{"formula": "AlB2-type ScB2(10-11) surface", "case": "10.7 Å film", "xc": "DFT-r2SCAN", "electron work function [eV]": 3.79, "lab value": "ScB2 (P6/mmm): work function 2.9 eV (298 K)"}
{"formula": "ordered PbCl0.5I1.5", "sg": "P3m1", "case": "neutral hydrogen interstitial defect, 36-atom cell", "xc": "PBE+D3(BJ)", "net magnetic moment of the simulation cell (spin only) [μB]": 1, "largest local spin magnetic moment μ_spin [μB]": 0.147}
{"formula": "MoHfSi2C4", "sg": "P3m1", "xc": "DFT (LDA)", "DOS within ~0.4 eV of EF [states/eV per atom]": 0.284}
{"formula": "Na2Se", "sg": "I4/mmm", "xc": "DFT-PBE", "ρ_calc [g/cm^3]": 2.588, "mean NN distance [Å]": 2.964, "mean nearest-neighbour (NN) distance of sodium for a coordination number of 4 [Å]": 2.964, "lab value": "Na2Se (Fm-3m): density 2.62 g/cm³ (298 K)"}
{"formula": "AuGaO3", "sg": "Cc", "case": "(010) surface, 12.5 Å film", "xc": "DFT-PBEsol", "electron affinity χ [eV]": 4.97}
{"formula": "ordered MgS0.5Se0.5", "sg": "C2/m", "case": "neutral sulfur vacancy, under -2.4% of biaxial strain in the (11-20) plane ({110} on the underlying cubic axes), 72-atom cell", "xc": "DFT-PBEsol", "average outward displacement of the defect's nearest neighbors [Å]": -0.079, "maximum change in position of a host atom [Å]": 0.129}
{"formula": "ordered Cd0.5Hg0.5Te", "sg": "P-4m2", "xc": "DFT-PBEsol", "volume [Å^3/atom]": 34.2}
{"formula": "L12 Pd3Ag", "xc": "DFT-PBEsol", "volume [Å^3/atom]": 15.0}
{"formula": "ordered SrZr0.5Ti0.5O3", "sg": "I4/m", "xc": "DFT-r2SCAN", "lattice parameter a [Å]": 5.651, "lattice parameter c [Å]": 8.113}
{"formula": "HgTe", "sg": "F-43m", "case": "(110) surface, 14.0 Å film", "xc": "HSEsol", "electron affinity χ [eV]": 4.48, "lab value": "HgTe (F-43m): electron affinity 5.5 eV"}
{"formula": "Na3HF2", "sg": "C2/m", "xc": "PET-OMat-S (machine-learned potential)", "volume [Å^3/atom]": 13.2}
{"formula": "InScYN3(010) surface", "sg": "Imm2", "case": "4.7 Å film", "xc": "DFT (LDA)", "ionization potential (IP) [eV]": 4.16}
{"formula": "orthorhombic CaCl2", "sg": "Pnnm", "xc": "DFT-r2SCAN", "computed bandgap energy [eV]": 6.07, "lab value": "band gap 10.5 eV (single crystal, XPS and quantum yield)"}
{"formula": "ordered Si0.5Ge0.5(11-20) surface", "sg": "P-3m1", "case": "11.9 Å film, hydrogen-capped", "xc": "DFT-PBE", "distance between the slab's top and bottom atomic planes, not counting H [Å]": 10.00, "minimum interatomic distance excluding H atoms [Å]": 2.365}
{"formula": "AlOCl", "sg": "Pmmn", "case": "sheet, 2 layers", "xc": "r2SCAN+D3(BJ)", "electron affinity χ [eV]": 1.34}
{"formula": "Ge3Si2C", "sg": "Cm", "case": "neutral Si vacancy (next to 1 C), 36-atom cell, from the pure elements", "xc": "PET-MAD-S 1.6 (machine-learned potential)", "formation energy E_f [eV]": 2.22}